[GGA-PBE] AgCsF3 perovskite (I4/mcm): density of states within about 0.2 eV of the Fermi energy = 0.220 states/eV per atom
[GGA-PBEsol] Li4ScNbN4 (P2/m), -2% uniaxial strain along [100]: conduction-band effective mass = 0.59 mₑ